First-principles data

Formula & Space group & Case & Functional & Remark & Result \\
\hline
clean ZrN(100) surface after uptake of 14.3 F atoms/nm² & - & reaction F(g) → F(surface), 0.84 nm² cell & RPBE//r2SCAN+rVV10 & not checked against measurements; a rebuilt layer, which a real surface needn't reach; the slab may be too thin & mean reaction energy (from zero up to this coverage) -5.10 eV \\
amorphous gallium zinc oxide with an atomic Ga:Zn ratio of 5:1 & - & Ga atom (bonded to 4 O at 1.84 to 1.89 Å), defect-free, quenched sample 6 & DFT-r2SCAN & such values missed their lab check; a learned potential made the glass & quadrupole coupling C_Q of ⁷¹Ga 16.2 MHz; field-gradient asymmetry η 0.47 \\
amorphous In-Zn oxide (In:Zn = 1:2) & - & In atom (with a share of the trapped electrons; neighbours O at 2.18, 2.19, 2.20 and 2.46 Å; nearest metal Zn at 2.54 Å; 3.93 Å from the defect) at interstitial H (charge -1; as a hydroxyl; nearest metals Zn at 2.3 Å, Zn at 2.5 Å, In at 2.6 Å, In at 2.6 Å and In at 2.8 Å) & DFT-r2SCAN & such values missed their lab check, which had only other elements; a learned potential made the glass; it may ionize in a larger cell; metals trap two of the electrons, and in HSE06 such forms are almost never as stable as charge +1; includes a lasting rearrangement of the glass & quadrupole coupling C_Q of ¹¹⁵In -262 MHz; field-gradient asymmetry η 0.20 \\
a-In–Ga–Zn–O with cation ratio In:Ga:Zn = 2:1:2 & - & O atom (neighbours Ga at 1.85 Å (which has 4 O), Zn at 2.04 Å (4 O), In at 2.07 Å (5 O); 1.38 Å from the defect) at an O vacancy (charge +2; the missing O was bonded to 2 In and 1 Ga; nearest metals Ga at 2.0 Å, In at 2.4 Å, In at 2.4 Å, Zn at 3.1 Å and Ga at 3.3 Å) & HSE06 on r2SCAN geometries & such values missed their lab check; a learned potential made the glass & quadrupole coupling C_Q of ¹⁷O 4.45 MHz; field-gradient asymmetry η 0.54 \\
a-In–Ga–Zn–O with cation ratio In:Ga:Zn = 1:3:2 & - & O atom (bonded to 1 Ga and 2 Zn; 2.66 Å from the defect) at an O vacancy holding one H (charge +1; as H on metal; the missing O was bonded to 2 Ga and 2 Zn; nearest metals Zn at 1.7 Å, Ga at 1.9 Å, Ga at 2.3 Å, Zn at 2.4 Å and Ga at 3.4 Å) & LAK on r2SCAN geometries & such values missed their lab check; a learned potential made the glass & quadrupole coupling C_Q of ¹⁷O -3.34 MHz \\
the transition state for diffusion of N into the Ru(10-10) surface & - & the most weakly bound atom of an adsorbed layer of 10.1 N atoms/nm² (7 per cell), with the others left on the surface, between its most stable site on the surface and that up to 2.15 Å deep & rev-vdW-DF2 & the saddle leads to a state with another adatom moved & vibrational frequency of N in the fixed host (lower of two modes across the path) 338 cm⁻¹; vibrational frequency of N in the fixed host (higher of two modes across the path) 750 cm⁻¹ \\
isolated Co adatom on Mo(110) with 25% Pd in the top layer & - & - & transition-state theory on r2SCAN+rVV10 & not checked against measurements; functionals disagree on its spin; the added element's arrangement is assumed; the prefactor is assumed, and may be tenfold off & rate per path of exchange with a surface atom (25 °C) 1.3 s⁻¹; rate per path of exchange with a surface atom (100 °C) 390 s⁻¹; rate per path of exchange with a surface atom (250 °C) 260000 s⁻¹; rate per path of exchange with a surface atom (400 °C) 9.9e+06 s⁻¹ \\
CaF$_{2}$(111) facet & - & reaction Ca* + pyridine(g) → Ca(py)* (py = pyridine) at a top Ca atom (originally bonded to 7 F), 1.52 nm² cell & HSE06-D3(BJ)//r2SCAN+rVV10 & not checked against measurements & reaction energy of the ligand's uptake -0.74 eV \\
zinc-blende CdTe & #216 & cadmium–tellurium divacancy (V$_\text{Cd}$–V$_\text{Te}$), charge +2, atom: Cd with 3 Te at 2.74 to 2.78 Å, 3.5 Å from the defect & PBEsol ΔSCF on r2SCAN geometries & such values missed their lab check, which had only other elements & core-level Cd 3d binding-energy shift (relative to the perfect crystal) 0.88 eV \\
wurtzite AlN & #186 & substitutional Tc impurity at the Al site (Tc$_\text{Al}$), charge -2, spin 2, about Cs symmetry, nucleus: Al with 4 N at 1.87 to 1.90 Å, 5.09 Å from the atom with the most spin, mean of 2 alike & DFT-HSE06 & the isotropic part lacks core polarization & principal ²⁷Al hyperfine value (smallest in size) 3.56 MHz; principal ²⁷Al hyperfine value (middle in size) 3.66 MHz; principal ²⁷Al hyperfine value (largest in size) 4.63 MHz \\
monoclinic HfO2(010) between TiN(001) electrodes with 7.5 more O per nm² & - & added O atom (bonded to 6 Ti at 2.15 to 2.48 Å; 4.4 Å into the electrode from the electrode's outer plane) at O on N's site (4.4 Å into the electrode from the electrode's outer plane) in a stack & LAK ΔSCF on r2SCAN geometries & atoms' shifts narrowly missed their lab check; one small model of the interface; the shift's zero is unsure by a few tenths of an eV; includes this model's interface dipole & core-level O 1s binding-energy shift (relative to the mean line 3 to 5.5 Å from the metal in the monoclinic HfO2(010) without the defect) 0.22 eV \\
monoclinic (P21/c) Hf0.25Zr0.75O2 with Y on 6.25% of the cation sites and compensating vacancies on 1.56% of the O sites & - & stress-free, one quasi-random Zr23Hf7Y2O63 cell & DFT-r2SCAN & - & mean static permittivity (at fixed strain) 19.1; lowest principal static permittivity (at fixed strain) 16.3; middle principal static permittivity (at fixed strain) 19.7; highest principal static permittivity (at fixed strain) 21.3 \\
rutile TiO2 & P42/mnm & Hg on Ti's site, net spin 0 μB at charge 0 and 1 μB at charge -1, in a metastable form at charge -1 & DFT-r2SCAN & one charge is never the lowest (negative U); one charge would lose its carrier to a band; depends on the cell's size & mass-weighted displacement ΔQ between the charge states (0/-1) 1.08 amu^½ Å; largest displacement of an atom between the charge states (0/-1) 0.05 Å \\
a-HfO$_{2}$ functionalized with OH at 6.7 groups/nm² & - & surface O atom (bonded to H, and to Si of the adsorbate; accepting an H bond from O, donating an H bond to O; 0.8 Å below the adsorbate-free surface's top heavy atom) beside reacted SiH2 (turned into H3OSi (with OH from the slab, on O)), coverage 0.84 per nm² & r2SCAN on r2SCAN+rVV10 geometries & one small patch, and a learned potential made the glass; other products may be lower & Bader charge of O (ground state) -1.51 e; Bader charge of O (with the core hole, counting its charge) -0.87 e \\
cluster of 6 bismuth atoms on adsorbate-free CoSi$_{2}$(111) whose surface is a Si-Co-Si trilayer & - & unreacted with the surface & RPBE & the same calculation in r2SCAN+rVV10 missed its lab check; a larger cell may hold a lower, longer shape & energy of the heaped or upright form less the flat-lying form 1.58 eV \\
abstraction reaction SiH$_{2}$I$_{2}$ + NH$_{2}$ → SiHI$_{2}$ + NH$_{3}$ in the gas phase & - & - & PBE0-D3(BJ)//ωB97X-D3(BJ) & - & reaction enthalpy at 298 K -90.6 kJ/mol \\
amorphous indium zinc oxide with an atomic In:Zn ratio of 2:1 & - & In atom (bonded to 6 O at 2.15 to 2.23 Å), defect-free, quenched sample 5 & DFT-r2SCAN & such values missed their lab check, which had only other elements; a learned potential made the glass; the sign means little, as η is near 1 & quadrupole coupling C_Q of ¹¹⁵In -138 MHz; field-gradient asymmetry η 0.92 \\
gaseous RhMe(CO)4 & - & name: tetracarbonyl(methyl)rhodium & binary-encounter-Bethe (BEB) theory on G0W0 levels//ωB97X-D3(BJ) & not checked against measurements & peak total electron-impact ionization cross section 21.2 Å²; electron energy at the peak of the ionization cross section 86 eV \\
amorphous gallium zinc oxide with an atomic Ga:Zn ratio of 2:1 & - & O atom (of a hydroxyl; neighbours Ga at 1.94 Å (which has 4 O), Zn at 2.11 Å (4 O), Zn at 2.14 Å (4 O); H at 0.974 Å; 0.97 Å from the defect) at interstitial H (charge +1; as a hydroxyl; nearest metals Ga at 2.4 Å, Zn at 2.5 Å, Zn at 2.6 Å, Ga at 2.8 Å and Ga at 3.1 Å), 1 eV broadening, energy scale calibrated to ZnO's measured peak & r2SCAN with a full core hole & not checked against measurements; a learned potential made the glass & peak cross-section of the O K-edge absorption (the only peak) 1.76 Mb \\
monocation [La(H$_{3}$SiO$_{4}$)(OH)(H$_{2}$O)$_{6}$]⁺ in water solution & - & square antiprismatic, singlet, ligand bound by 1 O, protonated at O ×3; ligand, in any protonation state: silicate & B3LYP-D4/C-PCM with no outer waters & - & O-H bond length of the most positive H 0.970 Å; zero-point energy 524.9 kJ/mol; coordination number of La 8 \\
α-Al$_{2}$O$_{3}$ & - & Hf–La defect pair (Hf$_\text{Al}$–La$_\text{Al}$), charge 0, spin 1/2, about C3 symmetry, nucleus: O with 4 Al at 1.85 to 1.99 Å, 3.49 Å from the atom with the most spin, mean of 3 alike & r2SCAN on HSE06 geometries & in a test radical the isotropic part was over 25% off the all-electron value & isotropic ¹⁷O hyperfine coupling a -1.73 MHz; axial ¹⁷O hyperfine coupling b (A∥ = a + 2b) -0.43 MHz \\
gas-phase insertion Pt(CH3)3Cp + SiHCl → Pt(SiHClCH3)(CH3)2Cp & - & - & transition-state theory with Eckart tunneling on PBE0-D3(BJ)//ωB97X-D3(BJ) & the same calculation in ωB97M-V missed its lab check on rates; may be far slower at low pressure; another path may be far faster & log10 of the rate constant in cm³ molecule⁻¹ s⁻¹ (100 °C, high-pressure limit) -16.5; log10 of the rate constant in cm³ molecule⁻¹ s⁻¹ (200 °C, high-pressure limit) -16.4; log10 of the rate constant in cm³ molecule⁻¹ s⁻¹ (300 °C, high-pressure limit) -16.2; log10 of the rate constant in cm³ molecule⁻¹ s⁻¹ (400 °C, high-pressure limit) -16.1 \\
amorphous indium gallium oxide with an atomic In:Ga ratio of 3:1 & - & In atom (with a share of the trapped electrons; neighbours O at 2.12, 2.15, 2.18, 2.22 and 2.61 Å; nearest metal Ga at 2.61 Å; 3.73 Å from the defect) at interstitial H (charge -1; as a hydroxyl; nearest metals Ga at 2.3 Å, In at 2.4 Å, Ga at 2.6 Å, In at 2.6 Å and In at 3.4 Å) & HSE06 ΔSCF on r2SCAN geometries & not checked against measurements; a learned potential made the glass; it may ionize in a larger cell; metals trap two of the electrons, and in HSE06 such forms are almost never as stable as charge +1; without the cell's charged background, about 0.2 eV higher per unit of positive charge & core-level In 3d binding-energy shift (relative to its element's mean in the defect-free film) -0.71 eV \\
Mo(PF3) adsorbed on Si-terminated Mo5Si3(110) & - & - & r2SCAN+rVV10//rev-vdW-DF2 & the same calculation in rev-vdW-DF2 missed its lab check; a ligand is bound by another atom than usual & formation energy (against Mo(s), HF(g), PH3(g) and H2(g)) -1.66 eV \\
gaseous AsH2(SiMe3) & - & name: (trimethylsilyl)arsine & binary-encounter-Bethe (BEB) theory on G0W0 levels//ωB97X-D3(BJ) & not checked against measurements & electron energy at the peak of the ionization cross section 64 eV \\
HfZrO$_{4}$ & #7 & Mg–Y defect pair (Mg$_\text{Hf}$–Y$_\text{Hf}$), polar orthorhombic phase, Hf and Zr in alternate (001) planes, charge 0, spin 1/2, about C1 symmetry, nucleus: Hf with 8 O at 2.04 to 2.63 Å, 2.63 Å from the atom with the most spin & DFT-HSE06 & a lower, rearranged state exists; the isotropic part lacks core polarization & principal ¹⁷⁷Hf hyperfine value (smallest in size) -9.50 MHz; principal ¹⁷⁷Hf hyperfine value (middle in size) -10.3 MHz; principal ¹⁷⁷Hf hyperfine value (largest in size) -11.3 MHz \\
NH(ads) → H(ads) + N(ads) on Rh(211) at 9.4 nm⁻² NH precoverage & - & 1.07 nm² cell & r2SCAN+rVV10//rev-vdW-DF2 & not checked against measurements; the layer rearranges into a higher form than its reference, and a lower one may exist; the slab's lower magnetic state isn't used & reaction energy (each species adsorbed separately) 0.09 eV \\
Mg at the Σ3 (111)[1-10] symmetric tilt grain boundary in bcc W & - & one solute atom per 0.70 nm² & DFT-r2SCAN & this method missed its lab check & segregation energy from a substitutional site in bulk W (negative if bound) (most stable site) -0.77 eV \\
OH-covered a-SiO$_{2}$ with 4.1 OH sites per nm² & - & reaction O-H* + O-GeBr3* → (O)2GeBr2* + HBr (later ligand exchange; following O-H* + GeBr4 → O-GeBr3* + HBr; the grafted Ge is bonded to one O of the surface), 1.45 nm² cell & transition-state theory on RPBE//r2SCAN+rVV10 & r2SCAN+rVV10 missed its lab check on barriers; one patch of a glass that a learned potential made & log10 of the rate constant of crossing the barrier in s⁻¹ (100 °C) -5.0; log10 of the rate constant of crossing the barrier in s⁻¹ (200 °C) -1.4; log10 of the rate constant of crossing the barrier in s⁻¹ (300 °C) 0.9; log10 of the rate constant of crossing the barrier in s⁻¹ (400 °C) 2.5 \\
Pd-substituted IrSi(011) (Si-terminated, one Si → Pd, site depth 2.7 Å) & - & axes b < a < c & r2SCAN+rVV10 on rescaled rev-vdW-DF2 geometries & the same calculation in rev-vdW-DF2 missed its lab check on pure metals; reference state: a whole plane shifted sideways, so it may depend on the slab's size & segregation energy (from the like site 4.5 Å deep, negative if this site is favored) 0.04 eV \\
SiH$_{3}$Cl adsorbed on Br-precovered (7.4 nm⁻²) Si-terminated Mo$_{3}$Si(110) & - & 1.35 nm² cell & RPBE//rev-vdW-DF2 & a rough estimate, and no saddle & energy to press the molecule through the layer, relative to the gas 1.88 eV \\
Al(C$_{3}$H$_{2}$O$_{4}$)$_{3}$³⁻ (aq) & - & octahedral, singlet, ligand bound by 6 carboxyl O; ligand, in any protonation state: malonate & B3LYP-D4/C-PCM with no outer waters & - & zero-point energy 436.2 kJ/mol; coordination number of Al 6 \\